DFT results

Compound  Symmetry  System  Theory  Result
LuScCu₂O₂Se₂  No. 99  substitutional Ca on the Lu site (Ca_Lu), 1/4 substitution  DFT-HSE06  calculated widest gap near the Fermi level 2.131 eV; calculated gap between filled and empty levels 0.000 eV
TiPd₂Sb  No. 123  -  rMS-RPBEl  density of states within about 0.4 eV of the Fermi level 0.654 states/eV per atom